Relaxed structures from a DFT study of Hf on Y's site next to N on O's site in Y2O3 (Ia-3)

They can include metastable forms, forms that only their symmetry keeps from distorting, and reference structures, such as a clean host or a free molecule. Many lattices were held, and may come from another functional. Learned potentials proposed many of the starting structures, and made any amorphous part.

A supercell with the defect (1 Hf, 1 N, 47 O and 31 Y atoms, charge -1, net moment 1 μB), relaxed in r2SCAN:
80
Lattice="0 10.6089 0 0 0 -10.6089 -10.6089 0 0" pbc="T T T"
Y -10.601 5.318 -10.596
Y -5.303 5.321 -10.608
Y -2.637 7.624 -10.596
O -3.812 3.933 -9.558
O -9.101 6.697 -9.568
O -1.468 9.253 -9.577
O -6.827 1.377 -9.532
O -1.043 1.511 -9.246
O -9.558 3.799 -9.248
O -4.246 6.804 -9.228
O -6.354 9.1 -9.226
O -9.22 9.628 -9.234
O -3.931 1.06 -9.112
O -6.681 4.251 -9.123
O -1.361 6.353 -9.102
Y -5.323 2.628 -8.287
Y -10.519 8.027 -8.256
Y -2.32 0.001 -7.958
Y -8.309 5.299 -7.962
Y -2.987 5.309 -7.956
Y -7.661 10.53 -7.894
Y -0.006 2.656 -7.613
Y -5.297 7.961 -7.609
O -9.225 1.116 -6.814
O -1.391 4.247 -6.787
O -6.698 6.353 -6.81
O -3.932 9.581 -6.789
O -4.268 3.801 -6.675
O -9.61 6.698 -6.689
O -1.12 9.094 -6.699
O -6.351 1.476 -6.641
O -1.479 1.357 -6.352
O -9.117 3.921 -6.338
O -3.816 6.674 -6.344
O -6.7 9.21 -6.307
Y -8.011 7.667 -5.372
Y -10.513 10.522 -5.379
Y -7.974 2.299 -5.293
Y -2.659 2.971 -5.306
Y -5.321 5.311 -5.302
Y -0.007 5.289 -5.3
Y -2.654 8.296 -5.303
Y -5.314 10.588 -5.273
O -6.806 3.917 -4.254
O -3.835 1.376 -4.244
O -1.501 6.669 -4.246
O -8.987 9.291 -4.089
O -9.536 1.428 -3.909
O -1.053 3.782 -3.926
O -6.352 6.798 -3.946
O -4.227 9.119 -3.92
O -6.784 1.014 -3.755
O -3.937 4.249 -3.799
O -9.242 6.372 -3.819
O -1.344 9.55 -3.829
Y -5.326 2.639 -2.985
Y -10.607 7.964 -2.988
Y -7.612 5.326 -2.667
Y -2.98 10.605 -2.652
Y -2.319 5.302 -2.642
Hf -8.268 10.572 -2.602
Y -10.594 2.639 -2.343
Y -5.337 7.994 -2.325
N -6.76 9.655 -1.591
O -1.369 1.069 -1.512
O -9.228 4.246 -1.508
O -3.915 6.354 -1.48
O -4.246 1.512 -1.382
O -6.341 3.817 -1.376
O -1.02 6.817 -1.372
O -9.582 9.217 -1.446
O -9.027 1.327 -1.162
O -1.487 3.936 -1.044
O -6.802 6.675 -1.05
O -3.793 9.244 -1.036
Y -7.945 8.349 -0.051
Y -5.357 0.004 -0.03
Y -0.009 0.02 -0.018
Y -2.662 2.32 0
Y -7.936 2.981 -0.006

A supercell with the defect (1 Hf, 1 N, 47 O and 31 Y atoms, charge -1, net moment 1 μB), relaxed in HSE06:
80
Lattice="0 10.6089 0 0 0 -10.6089 -10.6089 0 0" pbc="T T T"
Y -2.662 2.317 -10.608
Y -10.602 5.318 -10.594
Y -2.638 7.621 -10.595
O -3.816 3.932 -9.558
O -9.106 6.694 -9.566
O -1.464 9.251 -9.571
O -6.822 1.379 -9.534
O -1.044 1.51 -9.245
O -9.557 3.801 -9.246
O -4.246 6.8 -9.228
O -6.355 9.102 -9.227
O -9.221 9.62 -9.238
O -3.929 1.061 -9.112
O -6.682 4.25 -9.127
O -1.366 6.351 -9.106
Y -5.323 2.627 -8.291
Y -10.516 8.026 -8.254
Y -2.316 0.002 -7.956
Y -8.311 5.298 -7.962
Y -2.991 5.307 -7.957
Y -7.662 10.527 -7.896
Y -0.006 2.656 -7.608
Y -5.296 7.961 -7.607
O -9.226 1.114 -6.813
O -1.392 4.246 -6.783
O -6.696 6.354 -6.809
O -3.928 9.578 -6.786
O -4.265 3.802 -6.675
O -9.602 6.691 -6.688
O -1.116 9.097 -6.696
O -6.355 1.473 -6.643
O -1.475 1.359 -6.353
O -9.122 3.918 -6.339
O -3.817 6.675 -6.347
O -6.693 9.211 -6.312
Y -8.008 7.667 -5.375
Y -10.512 10.524 -5.377
Y -7.976 2.295 -5.293
Y -2.658 2.977 -5.305
Y -5.32 5.312 -5.302
Y -0.005 5.29 -5.3
Y -2.652 8.3 -5.303
Y -5.313 10.589 -5.277
O -6.803 3.918 -4.253
O -3.842 1.378 -4.244
O -1.497 6.671 -4.245
O -8.988 9.289 -4.085
O -9.543 1.43 -3.915
O -1.053 3.786 -3.924
O -6.35 6.794 -3.944
O -4.228 9.123 -3.921
O -6.787 1.019 -3.754
O -3.935 4.251 -3.801
O -9.24 6.375 -3.822
O -1.347 9.548 -3.831
Y -5.326 2.642 -2.987
Y -10.608 7.965 -2.99
Y -7.609 5.327 -2.667
Y -2.986 10.606 -2.652
Y -2.315 5.304 -2.642
Hf -8.268 10.568 -2.597
Y -10.595 2.639 -2.34
Y -5.338 7.995 -2.323
N -6.765 9.652 -1.588
O -1.37 1.069 -1.508
O -9.228 4.246 -1.507
O -3.913 6.353 -1.477
O -4.246 1.511 -1.381
O -6.344 3.82 -1.377
O -1.023 6.817 -1.372
O -9.581 9.22 -1.446
O -9.029 1.328 -1.163
O -6.798 6.676 -1.052
O -1.485 3.936 -1.045
O -3.796 9.244 -1.04
Y -5.359 0.005 -0.031
Y -0.01 0.017 -0.016
Y -7.935 2.987 -0.006
Y -5.302 5.32 0
Y -7.944 8.35 -0.05

A supercell with the defect (1 Hf, 1 N, 47 O and 31 Y atoms, charge -1, net moment 1 μB), relaxed in PBEsol:
80
Lattice="0 10.6089 0 0 0 -10.6089 -10.6089 0 0" pbc="T T T"
Y -2.661 2.313 -10.608
Y -10.604 5.316 -10.595
Y -2.641 7.616 -10.598
O -3.822 3.93 -9.558
O -9.114 6.696 -9.567
O -1.463 9.249 -9.572
O -6.818 1.38 -9.533
O -1.044 1.503 -9.244
O -9.555 3.806 -9.244
O -4.247 6.796 -9.227
O -6.355 9.11 -9.226
O -9.219 9.619 -9.229
O -3.927 1.064 -9.117
O -6.685 4.249 -9.131
O -1.37 6.351 -9.111
Y -5.321 2.629 -8.295
Y -10.524 8.024 -8.266
Y -2.314 0.003 -7.957
Y -8.315 5.302 -7.963
Y -2.996 5.306 -7.958
Y -7.652 10.535 -7.899
Y -0.005 2.657 -7.606
Y -5.3 7.96 -7.604
O -9.224 1.114 -6.806
O -1.393 4.248 -6.78
O -6.699 6.354 -6.801
O -3.931 9.577 -6.784
O -4.264 3.806 -6.677
O -9.601 6.704 -6.69
O -1.115 9.105 -6.698
O -6.355 1.471 -6.645
O -1.473 1.363 -6.356
O -9.125 3.921 -6.341
O -3.821 6.677 -6.348
O -6.705 9.211 -6.314
Y -8.006 7.657 -5.368
Y -10.521 10.532 -5.37
Y -7.973 2.295 -5.293
Y -2.658 2.979 -5.305
Y -5.318 5.311 -5.3
Y -0.005 5.292 -5.301
Y -2.653 8.302 -5.304
Y -5.315 10.587 -5.276
O -6.797 3.916 -4.251
O -3.842 1.377 -4.245
O -1.493 6.673 -4.245
O -8.994 9.29 -4.091
O -9.531 1.431 -3.907
O -1.052 3.791 -3.924
O -6.352 6.79 -3.942
O -4.226 9.125 -3.921
O -6.779 1.015 -3.76
O -3.932 4.247 -3.806
O -9.237 6.376 -3.825
O -1.348 9.545 -3.832
Y -5.324 2.639 -2.99
Y 0.001 7.963 -2.993
Y -7.606 5.324 -2.666
Y -2.988 10.606 -2.652
Y -2.311 5.303 -2.643
Hf -8.275 10.571 -2.6
Y -10.596 2.64 -2.336
Y -5.336 7.994 -2.32
N -6.759 9.649 -1.584
O -1.37 1.07 -1.504
O -9.226 4.243 -1.501
O -3.911 6.352 -1.473
O -4.242 1.505 -1.384
O -6.345 3.822 -1.379
O -1.025 6.81 -1.375
O -9.578 9.216 -1.444
O -9.035 1.327 -1.158
O -6.795 6.677 -1.052
O -1.481 3.933 -1.048
O -3.801 9.241 -1.041
Y -5.357 0.005 -0.034
Y -0.01 0.016 -0.015
Y -7.935 2.989 -0.006
Y -5.303 5.319 -0.001
Y -7.941 8.354 -0.048

A supercell with the defect (1 Hf, 1 N, 47 O and 31 Y atoms, charge -1, net moment 1 μB), relaxed in RPBE:
80
Lattice="0 10.6089 0 0 0 -10.6089 -10.6089 0 0" pbc="T T T"
Y -10.603 5.319 -10.595
Y -5.304 5.32 -10.608
Y -2.638 7.624 -10.595
O -3.808 3.935 -9.564
O -9.097 6.693 -9.574
O -1.474 9.256 -9.58
O -6.834 1.373 -9.535
O -9.564 3.792 -9.251
O -1.039 1.519 -9.249
O -4.251 6.809 -9.23
O -6.348 9.093 -9.229
O -9.222 9.632 -9.226
O -3.933 1.056 -9.104
O -6.681 4.255 -9.116
O -1.36 6.349 -9.095
Y -5.324 2.627 -8.287
Y -10.516 8.03 -8.257
Y -2.32 0.003 -7.957
Y -8.31 5.3 -7.964
Y -2.988 5.308 -7.958
Y -7.661 10.527 -7.893
Y -0.007 2.658 -7.613
Y -5.297 7.96 -7.609
O -9.226 1.114 -6.824
O -1.39 4.251 -6.793
O -6.695 6.347 -6.818
O -3.935 9.586 -6.796
O -4.272 3.793 -6.672
O -9.614 6.707 -6.687
O -1.114 9.087 -6.697
O -6.347 1.483 -6.638
O -1.482 1.354 -6.346
O -9.113 3.926 -6.334
O -3.809 6.672 -6.34
O -6.707 9.213 -6.303
Y -8.013 7.665 -5.376
Y -10.509 10.52 -5.382
Y -7.974 2.302 -5.294
Y -2.659 2.97 -5.307
Y -5.32 5.312 -5.301
Y -0.008 5.289 -5.299
Y -2.653 8.295 -5.302
Y -5.312 10.59 -5.275
O -6.811 3.922 -4.258
O -3.828 1.374 -4.248
O -1.508 6.667 -4.25
O -8.978 9.288 -4.099
O -9.544 1.441 -3.918
O -1.05 3.777 -3.929
O -6.348 6.806 -3.949
O -4.231 9.112 -3.922
O -6.773 1.015 -3.75
O -3.939 4.255 -3.793
O -9.244 6.367 -3.814
O -1.341 9.556 -3.824
Y -5.323 2.642 -2.985
Y 0 7.962 -2.988
Y -7.614 5.326 -2.667
Y -2.979 10.605 -2.652
Y -2.32 5.302 -2.642
Hf -8.261 10.571 -2.599
Y -10.595 2.641 -2.344
Y -5.338 7.993 -2.325
N -6.75 9.648 -1.588
O -1.367 1.066 -1.518
O -9.232 4.252 -1.515
O -3.918 6.349 -1.486
O -4.252 1.517 -1.379
O -6.338 3.81 -1.373
O -1.018 6.824 -1.369
O -9.586 9.203 -1.438
O -9.021 1.328 -1.151
O -1.494 3.94 -1.039
O -6.809 6.671 -1.045
O -3.786 9.247 -1.031
Y -7.942 8.348 -0.05
Y -5.358 0.003 -0.032
Y -0.011 0.02 -0.017
Y -2.664 2.321 0.001
Y -7.936 2.982 -0.004
